Simulation summary

zinc-blende ZnS(110), with one H2S for each top Zn, a third of them split into SH and H, In atom (in C2H6In; bonded to 2 C, and to 2 S of the surface) of the adsorbed product of the step S-H* + InMe3 → S-InMe2* + CH4, coverage 0.82 per nm² | r²SCAN+rVV10 (remark: the surface is metastable, as it has a lower form; the product may have lower forms) | bond length In-C: 2.15 Å | bond length In-S (to the surface): 2.62 Å | height above the adsorbate-free surface's top heavy atom: 1.6 Å